Simulation summary

PBE gives a mercury substitutional on silver (Hg_Ag) in AgLiCl2 (No. 141) (site fraction 1/8) (remark: doubtful: it includes the strain energy of another functional's geometry) a substitution energy of 0.64 eV.
PBEsol gives a silicon substitutional on phosphorus (Si_P) in Y2PCl3 (No. 123) (site fraction 1/4) a substitution energy of 1.88 eV.
PBE gives an aluminum substitutional on germanium (Al_Ge) (site 2 of 2) in Ge5HfN8 (No. 82) (site fraction 1/10) (remark: doubtful: it includes the strain energy of another functional's geometry) a substitution energy of -1.53 eV.
SevenNet-0 (machine-learned potential) gives a lanthanum substitutional on thorium (La_Th) in TiThB4 (No. 65) (site fraction 1/4) a substitution energy of 0.75 eV.
PBEsol gives a hafnium substitutional on scandium (Hf_Sc) in ordered YSc0.5In0.5N2 (No. 166) (site fraction 1/4) (remark: doubtful) a substitution energy of -0.48 eV.
PBEsol gives a tantalum substitutional on hafnium (Ta_Hf) (site 1 of 2) in MoHf2SiC4 (No. 156) (site fraction 1/8) a substitution energy of 0.49 eV.
PET-OMat-S (machine-learned potential) gives a sulfur substitutional on selenium (S_Se) in 1T-titanium diselenide (site fraction 1/18) (remark: doubtful: it includes the strain energy of another functional's geometry) a substitution energy of -0.28 eV.
PET-OMat-S (machine-learned potential) gives a lead substitutional on scandium (Pb_Sc) in Al5ScN6 (No. 146) (site fraction 1/4) a substitution energy of 5.83 eV.
PET-MAD-S 1.6 (machine-learned potential) predicts that a niobium substitutional on tantalum (Nb_Ta) in TaW2 (No. 164) (site fraction 1/9) has a substitution energy of 0.08 eV.
PET-OMat-S (machine-learned potential) predicts that Ag substituting for Mg in antifluorite Mg2Ge (Fm-3m) (1 in 32) has a substitution energy of 0.48 eV.
r²SCAN predicts that a copper substitutional on magnesium (Cu_Mg) in Cd2MgSe3 (No. 4) (site fraction 1/4) has a substitution energy of 3.23 eV.
PET-OMAD-S (machine-learned potential) gives an antimony substitutional on selenium (Sb_Se) in ordered HgTe0.75Se0.25 (No. 215) (site fraction 1/4) a substitution energy of 0.87 eV.
rev-vdW-DF2 predicts that a silver substitutional on tin (Ag_Sn) (site 3 of 3) in Sn3CuO4 (No. 99) (site fraction 1/12) has a substitution energy of 2.47 eV.
SevenNet-0 (machine-learned potential) predicts that an aluminum substitutional on lead (Al_Pb) in a sheet of PbSb2Te4 (site fraction 1/4) has a substitution energy of 0.15 eV.
PET-OMat-S (machine-learned potential) gives a phosphorus substitutional on carbon (P_C) in Hf4C3N (No. 221) (site fraction 1/12) a substitution energy of 1.20 eV.
MACE-MPA-0 (machine-learned potential) gives a carbon substitutional on nitrogen (C_N) (site 2 of 4) in Nb5Hf3N8 (No. 25) (site fraction 1/16) a substitution energy of 1.71 eV.
PET-OMat-S (machine-learned potential) predicts that Ga substituting for Co in Co2Pd (P-3m1) (1 in 18) has a substitution energy of -0.78 eV.
PBE+D3(BJ) gives a phosphorus substitutional on sulfur (P_S) (site 2 of 7) in ordered WS1.75Te0.25 (No. 156) (site fraction 1/21) a substitution energy of 1.50 eV.
RPBE predicts that Zn substituting for Li in RbLi2H3 (P-3m1) (1 in 8) (remark: doubtful: it includes the strain energy of another functional's geometry) has a substitution energy of 1.60 eV.
PBE gives a vanadium substitutional on tungsten in C11b tungsten disilicide ((001)-oriented, in-plane biaxial strain of -2.4%, 1 of 9 sites doped) a substitution energy of -0.57 eV.
PBE predicts that a tin substitutional on indium (Sn_In) (site 2 of 2) in Al2InP3 (No. 8) (site fraction 1/6) (remark: doubtful: it includes the strain energy of another functional's geometry) has a substitution energy of 1.12 eV.
AM05 gives a titanium substitutional on zirconium (Ti_Zr) in TaZr2C2N (No. 139) (site fraction 1/10) (remark: doubtful: it includes the strain energy of another functional's geometry) a substitution energy of 0.14 eV.
PBE predicts that an aluminum substitutional on silicon (Al_Si) (6-fold site) in γ-silicon nitride (No. 227) (site fraction 1/12) has a substitution energy of 1.25 eV.
r²SCAN gives a phosphorus substitutional on arsenic (P_As) in GaAs (gallium arsenide) (No. 156) (site fraction 1/18) a substitution energy of -0.08 eV.
PBEsol gives an indium substitutional on cadmium (In_Cd) (site 1 of 4) in Cd6SSe5 (No. 146) (site fraction 1/12) a substitution energy of 0.86 eV.
LDA predicts that an arsenic substitutional on silicon (As_Si) (site 1 of 3) in ordered Ge0.125Si0.875 (No. 146) (-1.5% biaxial strain in the (0001) plane (cubic {111}), 1 in 28 substituted) (remark: doubtful: it includes the strain energy of another functional's geometry) has a substitution energy of 0.15 eV.
PBEsol predicts that a bismuth substitutional on germanium (Bi_Ge) in WGeSi (No. 107) (site fraction 1/9) has a substitution energy of 3.06 eV.
PET-OMAD-S (machine-learned potential) predicts that Si substituting for Ge in YAl2Ge2 (P-3m1) (1 in 12) has a substitution energy of 0.12 eV.
r²SCAN gives a rhodium substitutional on iridium (Rh_Ir) in IrTiO4 (No. 65) (site fraction 1/4) a substitution energy of -0.26 eV.
r²SCAN predicts that a tin substitutional on aluminum (Sn_Al) in wurtzite aluminum nitride (No. 186) (site fraction 1/24) (remark: doubtful) has a substitution energy of 6.20 eV.
PBEsol gives an aluminum substitutional on indium (Al_In) in Ti2InLiO6 (No. 146) (site fraction 1/4) a substitution energy of -3.19 eV.
PBE predicts that a copper substitutional on iron (Cu_Fe) (site 1 of 2) in FeNi (No. 65) (site fraction 1/18) has a substitution energy of 0.25 eV.